hydroxylated monoclinic HfO2(-111), with 2.3 terminal OH and 2.3 bridging OH per nm², surface Hf atom (bonded to 6 O and H, and to C of the adsorbate; 1.8 Å below the adsorbate-free surface's top heavy atom) beside intact adsorbed BMe3, coverage 0.76 per nm² / HSE06 ΔSCF on r2SCAN+rVV10 geometries (remark: its lab check passed, but had no case like this; its calibration, in a metal, may not carry over; less sure for a transition metal in a compound) / core-level Hf 4f7/2 binding energy (from the vacuum level of the adsorbate-free surface, calibrated to one measured line) 21.51 eV
reconstructed adsorbate-free β-Si$_3$N$_4$(0001), one impact of a neutral 5 eV Cl atom, incident along the normal, on a line that passes 1.78 Å from N 0.8 Å below the top and 0.46 Å from Si 1.9 Å below the top, slab at 0 K / PBEsol molecular dynamics (remark: not checked against measurements; one trajectory, not a mean) / relaxed depth of the Cl that stays (below the host's highest atom, negative above it) -1.2 Å / number of the slab's bonds left broken (between the atoms that remain, after relaxing) 0.00